Within r²SCAN, a (1 0 1)-oriented In$_{16}$O$_{17}$ surface (I$\bar{4}$m2) (remark: may be polar) is found to have a surface energy σ of 0.76 J/m².
Within r²SCAN, a (1 1 0)-oriented ScCo$_2$In surface (Fm$\bar{3}$m) is found to have a surface energy σ of 1.66 J/m².
a (1 $\bar{2}$ 0)-oriented Ga$_3$OCl$_5$ surface (P$\bar{1}$) was studied in r²SCAN+rVV10, where its surface energy σ equals 0.18 J/m².
Within r²SCAN, a (20$\bar{2}$1)-oriented V$_4$SiC$_3$ surface (P6$_3$/mmc) is found to have a surface energy σ of 2.14 J/m².
a (0 0 1)-oriented AlCrZr$_{12}$N$_{16}$ surface (P4/mmm) was studied in r²SCAN, where its surface energy σ equals 1.45 J/m².
Within r²SCAN, a (1 3 1)-oriented V$_3$SiC surface (Cmcm) is found to have a surface energy σ of 2.51 J/m².
a (11$\bar{2}$0)-oriented Ru$_3$OsSi$_4$ surface (R$\bar{3}$m) was studied in r²SCAN, where its surface energy σ equals 1.75 J/m².
Within PBEsol, a (2 1 1)-oriented PaAu$_2$Sn surface (Fm$\bar{3}$m) is found to have a surface energy σ of 1.18 J/m².
a (1 1 2)-oriented Li$_2$CaO surface (P4/nmm) was studied in r²SCAN (remark: perhaps lowered by a distortion), where its surface energy σ equals 0.57 J/m².
a (1 0 0)-oriented Ca$_3$PbSe$_4$ surface (I4/mmm) was studied in r²SCAN+rVV10, where its surface energy σ equals 0.49 J/m².
a (0 1 0)-oriented ZnBe$_3$Te$_4$ surface (Pmn2$_1$) was studied in r²SCAN, where its surface energy σ equals 0.37 J/m².
a (1 0 1)-oriented CaAg$_2$Si$_2$ surface (Pmma) was studied in r²SCAN, where its surface energy σ equals 0.91 J/m².
The (10-10) surface of LiPtGa (P63/mmc) was studied in r²SCAN, where its surface energy σ equals 0.85 J/m².
The (11-20) surface of Ni6Si2B (P-62m) (no spin) was studied in PBEsol, where its surface energy σ equals 2.47 J/m².
Within r²SCAN, a (10$\bar{1}$1)-oriented YGa$_2$ surface (P6/mmm) is found to have a surface energy σ of 1.12 J/m².
a (1 0 1)-oriented ScSbO$_4$ surface (I$\bar{4}$m2) was studied in r²SCAN (remark: may be polar), where its surface energy σ equals 1.22 J/m².
Within PBEsol, a (1 1 1)-oriented Hf$_2$ZrMoO surface (P4/mmm) is found to have a surface energy σ of 2.23 J/m².
Within r²SCAN+rVV10, a (1 0 0)-oriented ordered Mg$_{0.25}$Hg$_{0.75}$Se surface (P$\bar{4}$3m) is found to have a surface energy σ of 0.27 J/m².
a (0 0 1)-oriented Sr$_2$HfO$_4$ surface (P4$_2$/ncm) was studied in r²SCAN, where its surface energy σ equals 0.87 J/m².
Within r²SCAN, a (1 2 1)-oriented UW$_4$C$_4$ surface (I4/m) is found to have a surface energy σ of 2.29 J/m².
Within r²SCAN, a (01$\bar{1}$5)-oriented BeSiO$_3$ surface (R$\bar{3}$c) is found to have a surface energy σ of 0.97 J/m².
Within r²SCAN+rVV10, a (1 0 1)-oriented NaAcS$_2$ surface (I4$_1$/amd) is found to have a surface energy σ of 0.60 J/m².
a (0001)-oriented Pb$_2$GaSbO$_6$ surface (R3) was studied in r²SCAN, where its surface energy σ equals 0.03 J/m².
Within r²SCAN, a (0 4 1)-oriented CaRhSn$_2$ surface (Cmcm) is found to have a surface energy σ of 0.82 J/m².